Task: estimate the r2SCAN meta-GGA result for the recoil ejection of S from the surface of GaAs(100)-(2×2), ending in As-S pairs (kick along the outward normal to the S atom, which has 2 S-Ga and 1 S-As bonds to the surface and lies 0.35 Å below the highest atom, 1.28 nm² cell at 0 K).
Answer: mean sulfur-gallium bond length to the surface before the kick 2.44 angstrom, interatomic distance in the S–As bond to the surface before momentum transfer 2.36 angstrom, Bader charge on the kicked S atom before the kick -0.76 e, mean Bader charge ⟨q_As⟩ of its bonding partners before the recoil -0.10 e and mean Bader charge ⟨q_Ga⟩ of its bonding partners before the recoil 0.77 e